Computed values

| Compound | Space group | Case | Method | Remark | Result |
|---|---|---|---|---|---|
| Re | P63/mmc, #194 | free-standing 2.95 nm thick (10-11) film, 28 atomic planes, both surfaces ending in Re 0.35 Å above the adjacent plane as cut | PBEsol on rescaled r²SCAN geometries | this method missed its lab check on elements' work functions | work function 5.06 eV |
| monoclinic ZrO2 | P21/c | Ru on Zr's site, charge 0, spin 1, about C1 symmetry, nucleus: Ru with 6 O at 1.89 to 2.17 Å, part of the defect and with the most spin | hybrid DFT (HSE06) | not checked against measurements | quadrupole coupling eQVzz/h of ¹⁰¹Ru 182 MHz; field-gradient asymmetry η 0.37 |
| β-Si3N4(0001) surface terminated with 6.0 NH2 and 6.0 NH per nm² | - | band of the bend of NH bonded to two Si (the higher in wavenumber of 2 such; 3 modes per cell) at the reacting site after the step N-H* + SiHCl3 → N-SiHCl2* + HCl, in-plane cell area of 1.5 nm² | DFT-PBEsol | such values missed their lab check in r2SCAN+rVV10; the product may have lower forms | harmonic wavenumber (intensity-weighted mean) 1166 cm-1 |
| SiH2Cl2* → SiH2Cl* + Cl* on Ni/Si-terminated NiSi(111) with 1.9 Me-amd per nm² | - | 1.54 nm² cell, Me-amd: N,N'-dimethylacetamidinate | RPBE//rev-vdW-DF2 | the search may have missed a lower arrangement of the layer; getting through the layer probably has a higher barrier; an earlier saddle may be higher | energy of the transition state relative to the gas-phase reactant 0.55 eV |
| reaction MoCp2Cl2* → MoCpCl2* + (Cp)* on Mo(110) precovered with 9.1 CO per nm² | - | in-plane cell area 1.75 nm² | harmonic transition-state theory on rev-vdW-DF2 | this method missed its lab check on clean surfaces' barriers; an adsorbed state may be short-lived; the barrier may be far too high, as the path may not begin at the reactant's lowest pose; no saddle, and the path may rise further; may be too fast, as any rise to the separated fragments isn't counted | log10 of the forward rate constant in s⁻¹ (200 °C) 2.4; log10 of the forward rate constant in s⁻¹ (300 °C) 4.5; log10 of the forward rate constant in s⁻¹ (400 °C) 6.0 |
| bare TiO2(110) in the rutile structure | - | ordered monolayer of the sulfonic acid C6H6O3S (R-SO3H → RSO3* + H*, R = phenyl, H* on a surface anion), areal density 5.23 nm⁻², 2-molecule supercell | rev-vdW-DF2 | not checked against measurements; sensitive to the slab's thickness; not every molecule is bonded to the surface; protons moved, so the layer isn't quite the equation's product | reaction energy per molecule (from the uncoated surface and the gas, negative if favourable) -1.68 eV; reaction energy per area (from the uncoated surface and the gas, negative if favourable) -8.8 eV/nm² |
| 8-cation-layer rutile (P42/mnm) GeO2(110) slab in vacuum | - | zero adsorbate coverage | PBEsol on r²SCAN+rVV10 geometries | not checked against measurements | surface energy (mean of both faces) 1.0 J/m2; energy relative to the bulk rutile (P42/mnm) phase 144.3 meV per cation; magnitude of the difference between its faces' vacuum levels 0.00 eV |
| cubic Y2O3 | Ia-3, #206 | Ge-Hf pair (Ge_Y–Hf_Y), charge -2, on the Y site with 6 O at 2.28 Å and the Y site with 6 O at 2.25 to 2.33 Å, atom: O with 1 Hf at 1.97 Å and 2 Y at 2.20 to 2.31 Å, 2.0 Å from the defect | DFT (r2SCAN) | - | Bader charge of O (ground state) -1.37 e; change in the Bader charge of O (from the perfect crystal) 0.10 e |
| Ge_i in amorphous Ta4N | - | initially placed in the largest voids and relaxed, averaged over sites | PBEsol on r²SCAN geometries | not checked against measurements; a learned potential made the glass | solution energy (against bulk Ge) -1.18 eV |
| a shorted capacitor of polar (Pca21) Hf0.5Zr0.5O2 (001) between N-ended TiN(111) electrodes | - | 8 cation planes thick, ordered alloy, rock-salt TiN strained to fit the film, abrupt single-domain model, polarization counted from cubic fluorite, with 1/2 O added and 1/2 H added for each outermost cation at its top interface, polarized toward the top interface, planes counted from the interface that the polarization points away from | r²SCAN+rVV10 | not checked against measurements; an electrode reconstructed | density of states at the Fermi level in cation plane 1 0.00030 per eV per cation; density of states at the Fermi level in cation plane 2 1.7e-05 per eV per cation; density of states at the Fermi level in cation plane 3 1.2e-06 per eV per cation; density of states at the Fermi level in cation plane 4 1.1e-07 per eV per cation; density of states at the Fermi level in cation plane 5 2.7e-07 per eV per cation; density of states at the Fermi level in cation plane 6 2.9e-06 per eV per cation |
| one-electron reduction of aqueous [WO2Cl(OH)(H2O)2] to [WOCl(OH)3(H2O)]⁻ | - | - | r²SCAN-D4/SMD//B3LYP-D4 with 12 explicit outer waters | the method's mean absolute error on like measurements is 0.30 V | standard reduction potential vs SHE -0.75 V |
| a-In–Ga–Zn–O with cation ratio In:Ga:Zn = 3:2:1 | - | Ga atom (bonded to 5 O at 1.87 to 2.01 Å), sample 5, generated by quenching, no defect introduced | DFT (r2SCAN) | such values missed their lab check; a learned potential made the glass | quadrupole coupling C_Q of ⁷¹Ga -11.1 MHz; field-gradient asymmetry η 0.35 |
| InGaZnO4 (amorphous, surface OH: 6.9 nm⁻²) | - | band of the bend of OH bonded to Ga and In (mixed with the bend of OH bonded to two Zn; the 3rd highest in wavenumber of 4 such; one mode per cell) at the reacting site before the step O-H* + MoO2Cl2 → O-MoO2Cl* + HCl, in-plane cell area of 1.2 nm² | DFT-PBEsol | not checked against measurements; one small patch, and a learned potential made the glass; rough, from few k-points | infrared intensity (per cell, summed over both in-plane directions) 80 km/mol |
| amorphous Al2O3 with 7.2 OH per nm² | - | band of the antisymmetric Al-O stretch of O bonded to three Al and Hf (mixed with the motion of the slab's own bonds; one mode per cell) at the reacting site after the step O-H* + HfCl4 → O-HfCl3* + HCl, 1.1 nm² cell | DFT-PBEsol | one small patch, and a learned potential made the glass; other bonds also changed, which the equation doesn't show; the product may have lower forms | mean length of the stretching bonds 1.867 Å |
| Si2N2O | Cmc21 | C on N's site next to N on O's site, charge +1, spin 1/2, about C1 symmetry, nucleus: Si with 1 O at 1.62 Å and 3 N at 1.72 to 1.76 Å, 5.57 Å from the atom with the most spin | PBEsol on HSE06 geometries | - | net spin on the atom (in its Voronoi cell) 0.004 electrons |
| gaseous AlCl2(NHtBu) | - | name: (tert-butylamido)dichloroaluminium | G0W0@ωB97X-D3(BJ)//ωB97X-D3(BJ) | not checked against measurements | binding energy of occupied level 2 (counted from the highest, with levels of like energy grouped) 11.7 eV; binding energy of occupied level 3 (counted from the highest, with levels of like energy grouped) 11.8 eV; binding energy of occupied level 4 (counted from the highest, with levels of like energy grouped) 12.0 eV; binding energy of occupied level 5 (counted from the highest, with levels of like energy grouped) 12.4 eV; binding energy of occupied level 6 (counted from the highest, with levels of like energy grouped) 13.0 eV; binding energy of occupied level 7 (counted from the highest, with levels of like energy grouped) 13.4 eV |
| a shorted capacitor of polar (Pca21) HfO2 (001) between Mo(110) electrodes | - | 8 cation planes thick, bcc Mo strained to fit the film, abrupt single-domain model, polarization counted from cubic fluorite, with 1/2 N added for each outermost cation at its top interface, polarized away from the top interface, planes counted from the interface that the polarization points away from | r²SCAN+rVV10 | not checked against measurements | density of states at the Fermi level in cation plane 7 0.0078 per eV per cation; density of states at the Fermi level in cation plane 8 0.19 per eV per cation |
| hafnium zirconium oxide (HfZrO4) | Pc, #7 | C-on-O substitution (C_O), O site, 2 Hf + 2 Zr neighbours at a mean 2.19 Å, net moment 0 μB at charge +2 and 1 μB at charge +1, metastable form at charge +2 | HISS | one charge is never the lowest (negative U) | mass-weighted displacement ΔQ between the charge states (+2/+1) 3.17 amu^½ Å; largest displacement of an atom between the charge states (+2/+1) 0.28 Å |
| lateral Ti transport along the coincidence interface of the (111) face of Rh with the Si-terminated (111) face of 3C-SiC | - | 4:3 coincidence cell, rotation angle 30°, SiC strained by 0.7% and 0.7% | DFT (r2SCAN) | this method missed its lab check; an idealized interface | migration barrier of the pair of substitutional Ti and a vacancy on Rh sites (along [-101]) 1.95 eV; migration barrier of the pair of substitutional Ti and a vacancy on Rh sites (along [1-21]) 1.95 eV |
| thermal ALD recipe for Rh on Rh(211) (Rh(acac)3 dose, purge, O2 dose, purge) | - | doses: 10 Pa for 2 s then 100 Pa for 10 s, with 5 s purges, acac: acetylacetonate | a mean-field microkinetic model on rev-vdW-DF2 (worse than guessing on published processes) | this model missed its lab check; every site acts as a step edge in the model; the model has no sink for the precursor's carbon, so any that stays limits growth; crowding rests on a rough rule; saturation is unsure, as dense layers rebuild the surface; self-limited growth | net Rh growth per cycle (100 °C) 0.30 atoms/nm²; net Rh growth per cycle (200 °C) 1.1 atoms/nm²; net Rh growth per cycle (300 °C) 1.8 atoms/nm²; net Rh growth per cycle (400 °C) 1.2 atoms/nm² |
| neutral hydrolysis of the Si–H bond of SiGe in aqueous media (cluster model: SiH(GeH3)(OH)–H) | - | 3 additional explicit water molecules, pure water, direct pathway without an adduct, not the lowest path found | r²SCAN-D4/SMD//B3LYP-D4 | this method missed its lab check | Gibbs energy barrier at 25 °C (largest rise from the reactants or any minimum reached first) 86.0 kJ/mol |
| the intermediate in the aqueous cleavage of the W-N bond of WO2(OH)-NHWO2OH (a cluster model of the oxidised surface of a nitride of W) by HF2⁻ | - | 3 further explicit waters, etchant at 1 mol/L, a path on which the metal first binds the new group; at this point: with the bond whole and a new group other than water on the metal | ωB97M-V/SMD//B3LYP-D4 | - | W-N Wiberg bond order (bond to the leaving group) 0.47; intrinsic atomic orbital charge on the central W 2.08 e; intrinsic atomic orbital charge on the leaving N -0.93 e; W-F Wiberg bond order (new bond) 0.46 |
| missing As atom near the Al2O3/GaAs(001) interface, As-terminated on the GaAs side | - | 9.4 Å into the GaAs from interface 1, the upper As-terminated (001) face of GaAs against Al2O3, at a site bonded to 4 Ga | DFT (r2SCAN) | one site in one model; the same calculation in HSE06 missed its lab check | transition level above valence band of GaAs (+1/-1) 0.46 eV |
| cubic InP | F-43m, #216 | Sb-on-In substitution (Sb_In), electrically neutral | r²SCAN + T-matrix | not checked against measurements | lowest resonant phonon-scattering frequency (sharp or broad, from the scattering phase shifts) 1.3 THz |
| amorphous In-Ga-O with In:Ga = 3:1 | - | O atom (bonded to 3 In; to 4 In without the defect; 3.29 Å from the defect) at interstitial H (charge -1; as H on metal; nearest metals Ga at 1.6 Å, In at 2.4 Å, In at 3.1 Å, In at 3.3 Å and Ga at 3.6 Å) | LAK on r²SCAN geometries | such values missed their lab check; a learned potential made the glass; usually not the lowest form at this charge; includes a lasting rearrangement of the glass | quadrupole coupling C_Q of ¹⁷O 1.65 MHz |
| gas-phase dissociative electron attachment e⁻ + SnCpMe3 → SnCpMe2⁻ + CH3 | - | - | B2GP-PLYP-D3(BJ)//ωB97X-D3(BJ) | not checked against measurements | thermochemical threshold energy at 0 K 0.73 eV |
| diamond-cubic Ge | Fd-3m, #227 | Al-In pair (Al_Ge–In_Ge), spin magnetic moments of 0 and 1 μB in charge states 0 and -1, respectively | HISS + one-dimensional multiphonon theory with HSE06 coupling | the pair isn't bound at some charges; from an extrapolated curve; other routes probably dominate; such values missed their lab check badly, and real capture can be far faster | direct multiphonon capture cross-section at 300 K (electron capture at charge 0) 2.4e-19 cm² |
| α-AlF3(01-12), six-coordinated site | - | reaction Al(NH2)2* + F* + NH3(g) → Al(NH2)3* + HF(g) at a top Al atom (originally bonded to 6 F), surface area of 1.92 nm² per cell | RPBE//r²SCAN+rVV10 | not checked against measurements | reaction energy of the ligand's uptake 1.04 eV |
| interstitial H near the interface of Al2SiO5 on GaN(0001) | - | 3.9 Å into the GaN from interface 1, the Ga face, (0001), of GaN against Al2SiO5, bonded to 1 N at charge +1, bonded to 3 Ga at charge -1 | hybrid DFT (HSE06) | one site in one model; the H stays a proton, with its electrons on the stack's own atoms; its depth differs with its charge; this method missed its lab check | effective correlation energy U (charge 0) -1.37 eV |
| zinc-blende GaP | - | H interstitial (H_i), charge +1, C3v symmetry, atom: the defect's H, with 1 P and 1 Ga as neighbours | DFT (r2SCAN) | - | on-site force constant (stiffest axis, with all other atoms held) 20.5 eV/Å²; on-site force constant (middle axis, with all other atoms held) 0.47 eV/Å²; on-site force constant (softest axis, with all other atoms held) 0.46 eV/Å²; harmonic zero-point energy with H less that with D 54 meV |
| reactant complex of the gas-phase protolysis WO2Cl2 + HN(CH3)2 → WO2(N(CH3)2)Cl + HCl | - | total electron spin 0 | ωB97X-D3(BJ) | - | H-Cl distance (bond that the reaction forms) 2.65 Å; H-Cl Mayer bond order (bond that the reaction forms) 0.00 |
| α-cristobalite SiO2(101) with 4.9 single silanols per nm² | - | band of the O-H stretch of weakly hydrogen-bonded OH bonded to Hf and Si (one mode per cell) at the reacting site after the step O-HfCl3* + MeOH → O-HfCl2(OMe)* + HCl (earlier: HfCl4 binds at O-H and loses Cl as HCl), 1.6 nm² cell | DFT-PBEsol | the product may have lower forms | mean length of the stretching bonds 0.987 Å |